r2SCAN gives the (11-20) surface plane of BaGa5 (P6/mmm) (9.1 Å film) a surface energy of 0.55 J/m².

HSEsol gives the (11-20) surface plane of ordered K1.5Na1.5Bi (P3m1) (8.4 Å film) (remark: doubtful: it includes the strain energy of another functional's geometry) a surface energy of 0.31 J/m².